monoclinic YIn2GaN4 [Pm, #6] by DFT-HSE06 -> lowest Γ-point phonon frequency excluding acoustic modes (imaginary reported as negative) 89.56 cm-1
Sc3Pt2 [P-3m1] by DFT-r2SCAN -> lowest Γ-point phonon frequency excluding acoustic modes (imaginary reported as negative) 94.87 cm-1
ilmenite-type ZnGeO3 [R-3] by DFT-r2SCAN -> lowest Γ-point phonon frequency excluding acoustic modes (imaginary reported as negative) 132.4 cm-1, one-third of the trace of the high-frequency dielectric tensor 4.009, long-wavelength index of refraction (isotropic average) 2.002, Δn (ne − no) -0.043
orthorhombic Sc3SnTe2 [Immm, #71] by DFT-r2SCAN -> lowest Γ-point phonon frequency excluding acoustic modes (imaginary reported as negative) 68.65 cm-1